DFT results

DFT-r2SCAN gives the Rh/TaN/Rh trilayer of fcc Rh(111) and N-terminated rock-salt TaN(111), 7 atomic planes thick (stacking sequence from the bottom, 4:3:4 surface-cell match, coherency strain at most 0.1%, relative azimuthal rotation of close-packed rows between neighbours 30° then 30°, untwinned leads of identical orientation) (remark: an idealized interface; a layer is distorted or partly rebuilt) an interlayer spacing between the lower Rh and the TaN of 2.73 Å, a closest Rh-N approach between the lower Rh and the TaN of 3.18 Å and a closest Rh-Ta approach between the lower Rh and the TaN of 2.67 Å. DFT-r2SCAN gives the Al-terminated θ-CuAl2(110) / 3 atomic planes of N-terminated rock-salt TiN(111) / Al-terminated θ-CuAl2(110) junction (bottom/middle/top, surface cell ratio 7:19:7, ε_max = 1.8%, in-plane rotation of close-packed rows between adjacent crystals 10° (lower interface), 10° (upper interface)) (remark: an idealized interface; a layer is distorted or partly rebuilt; a lower structure may exist) an interplanar spacing across the interface between TiN and the upper CuAl₂ of 0.93 Å, a shortest N-Al distance across the top TiN/CuAl₂ interface of 1.87 Å, a shortest N-Cu distance across the top TiN/CuAl₂ interface of 1.99 Å, a shortest Ti-Al distance across the top TiN/CuAl₂ interface of 2.65 Å and a shortest Ti-Cu distance across the top TiN/CuAl₂ interface of 2.97 Å. DFT-r2SCAN predicts that the fcc Ir(111) / Mo-terminated A15 Mo3Al(001) junction (listed from the bottom up, matched at 15:4 surface cells, strained by up to 1.5%, each crystal's close-packed rows turned from the last one's by 14°) (remark: an idealized interface; the two crystals' first layers interlock) has a d_⊥ between lower Ir and upper Mo₃Al of 0.17 Å. DFT-r2SCAN gives the hcp Ru(0001) / Mo-terminated W5Si3-type Mo5Si3(110) junction (bottom layer named first, 16:3 surface-cell coincidence, residual strain ≤ 1.3%, close-packed rows at 9° to those of the preceding crystal) (remark: an idealized interface; the two crystals' first layers interlock; a lower structure may exist) a d_⊥ between lower Ru and upper Mo₅Si₃ of 0.24 Å.